{"formula": "hcp dysprosium", "xc": "hybrid DFT (HSE06)", "remark": "4f moments left out", "Dy spin moment [μ_B]": 0.38, "experiment": "ordered moment 10 μB (hcp, for Dy, approximate)"}
{"formula": "P6_3mc BeO(11-20)/Fm-3m PbTe(110) heterojunction", "xc": "r2SCAN+rVV10 with HSE06 band edges", "remark": "this method missed its lab check", "barrier height for electrons going from the substrate to the film [eV]": 5.58}